First-principles data

Within GGA-PBEsol, orthorhombic platinum silicide (Pnma, #62) ((001) in-plane biaxial strain of -1.5%) is found to have a density of states N(E) averaged over approximately E_F ± 0.2 eV of 0.242 states/eV per atom, a strain energy of 6.361 meV per atom and an average in-plane normal stress (+ tensile, − compressive) of -4.481 GPa.

cubic PbMoO3 (Pm-3m, #221) (pressure: 20 GPa) was studied in r²SCAN, where its density of states N(E) averaged over approximately E_F ± 0.2 eV equals 0.355 states/eV per atom.

Experiment gives unstrained VC (cubic, Fm-3m) a Young's modulus of 430 GPa. cubic VC (vanadium carbide) (Fm-3m, #225) (with the lattice vectors of TaC) was studied in vdW-DF-cx, where its density of states N(E) averaged over approximately E_F ± 0.2 eV equals 0.794 states/eV per atom, its ⟨v_F⟩ equals 3.572 10⁵ m/s, its VRH shear modulus G equals 106.5 GPa, its E_Hill equals 239.1 GPa, its elastic stiffness constant C11 equals 201.1 GPa and its elastic stiffness constant C12 equals 57.61 GPa.

tetragonal W2SiC (P4/mmm, #123) (with the lattice vectors of Ta2SiC) was studied in LDA, where its density of states N(E) averaged over approximately E_F ± 0.2 eV equals 0.672 states/eV per atom and its ⟨v_F⟩ equals 4.673 10⁵ m/s.

cubic SrIr2 (Fd-3m, #227) ((001) plane strained biaxially by +2%, remaining dimensions unchanged) was studied in SCAN, where its density of states N(E) averaged over approximately E_F ± 0.2 eV equals 1.073 states/eV per atom.

Within GGA-PBE, Pt3Ag (Pm-3m) (remark: doubtful) is found to have a density of states N(E) averaged over approximately E_F ± 0.2 eV of 0.883 states/eV per atom.

tetragonal Co2Ni3Cu3 (P4mm, #99) ((110) in-plane biaxial strain of -1%) was studied in GGA-PBEsol (remark: doubtful), where its density of states N(E) averaged over approximately E_F ± 0.2 eV equals 1.046 states/eV per atom, its maximum atom-resolved spin moment equals 1.588 Bohr magnetons and its strain energy equals 1.439 meV per atom.

Within GGA-PBE, monoclinic AuCuSnBi (P2/m, #10) (ε = +1.6% along [010], all other strain components zero) is found to have a density of states N(E) averaged over approximately E_F ± 0.2 eV of 0.408 states/eV per atom and a strain energy of 1.333 meV per atom.

hexagonal CeIr5 (P6/mmm, #191) was studied in r²SCAN, where its density of states N(E) averaged over approximately E_F ± 0.2 eV equals 1.128 states/eV per atom.

monoclinic ZrSnTe4 (P2/m, #10) (uniaxially strained by +1% along [001]) was studied in LDA, where its density of states N(E) averaged over approximately E_F ± 0.2 eV equals 0.483 states/eV per atom.

Within LDA, tetragonal MnCoPd3Pt3 (P-4m2, #115) (with the lattice vectors of MnCoPd3Ni3) is found to have a density of states N(E) averaged over approximately E_F ± 0.2 eV of 1.373 states/eV per atom, a spin polarization ratio near the Fermi energy of -17.56 % and a maximum atom-resolved spin moment of 3.285 Bohr magnetons.

orthorhombic WRuP2 (Pmn2_1, #31) (sheared by +3% between the [100] and [001] axes) was studied in GGA-PBE, where its density of states N(E) averaged over approximately E_F ± 0.2 eV equals 0.612 states/eV per atom.

Within PBEsol+SOC, NiAs-type PtSb (P6_3/mmc, #194) is found to have a density of states N(E) averaged over approximately E_F ± 0.2 eV of 0.476 states/eV per atom and a ⟨v_F⟩ of 7.155 10⁵ m/s.

Within WC, rhombohedral Zn2SSe (R-3m, #166) is found to have a density of states N(E) averaged over approximately E_F ± 0.2 eV of 0.182 states/eV per atom and a ⟨v_F⟩ of 3.803 10⁵ m/s.

orthorhombic TiNbO4 (Cmmm, #65) was studied in LDA, where its density of states N(E) averaged over approximately E_F ± 0.2 eV equals 0.595 states/eV per atom.

Within optB88-vdW, monoclinic CoNi3Si4 (Pm, #6) ((010) in-plane biaxial strain of +1.5%) is found to have a density of states N(E) averaged over approximately E_F ± 0.2 eV of 0.271 states/eV per atom.

Within GGA-PBEsol, Pt2Mo-type MoNi2 (Immm) (+2% biaxial strain in the (001) plane, other dimensions held) is found to have a density of states N(E) averaged over approximately E_F ± 0.2 eV of 0.738 states/eV per atom, a ⟨v_F⟩ of 3.815 10⁵ m/s, a strain energy of 16.37 meV per atom and an average in-plane normal stress (+ tensile, − compressive) of 10.84 GPa.

hexagonal Ga2NI (P-6m2, #187) was studied in PBE+rVV10L, where its density of states N(E) averaged over approximately E_F ± 0.2 eV equals 0.164 states/eV per atom.

Within GGA-PBE, fluorite-type purple plague (ε = +1.5% along [001], all other strain components zero) is found to have a density of states N(E) averaged over approximately E_F ± 0.2 eV of 0.310 states/eV per atom, a ⟨v_F⟩ of 10.84 10⁵ m/s, a strain energy of 1.703 meV per atom and a uniaxial normal stress (compression negative) of 1.984 GPa.

hexagonal WN (tungsten mononitride) (P6_3mc, #186) was studied in r2SCAN+SOC, where its density of states N(E) averaged over approximately E_F ± 0.2 eV equals 0.651 states/eV per atom, its ⟨v_F⟩ equals 3.841 10⁵ m/s and its relative energy E_rel vs. the WC-type polymorph equals 21.22 meV per atom.

Within r²SCAN, tetragonal ThPt2Ge2 (P4/nmm, #129) is found to have a density of states N(E) averaged over approximately E_F ± 0.2 eV of 0.357 states/eV per atom.

orthorhombic AgNiAl2 (Pmm2, #25) (pressure: 16 GPa) was studied in LDA, where its density of states N(E) averaged over approximately E_F ± 0.2 eV equals 0.359 states/eV per atom and its ⟨v_F⟩ equals 6.730 10⁵ m/s.

tetragonal W7Mo (P-4m2, #115) (uniaxially strained by -2% along [110]) was studied in GGA-PBEsol (remark: doubtful), where its density of states N(E) averaged over approximately E_F ± 0.2 eV equals 0.411 states/eV per atom.

Within WC, hexagonal VNb2CN2 (P-6m2, #187) (with the lattice vectors of TaNb2CN2) is found to have a density of states N(E) averaged over approximately E_F ± 0.2 eV of 0.476 states/eV per atom.